According to DFT (r2SCAN), In1 Y6 Zn5 (Immm) has a Re εr at 633 nm wavelength of 3.4 and a dielectric loss factor ε″ at 633 nm wavelength of 19.

According to DFT (r2SCAN), Ag4 In1 Zn8 (Pmm2) has a Re εr at 633 nm wavelength of -15 and a dielectric loss factor ε″ at 633 nm wavelength of 19.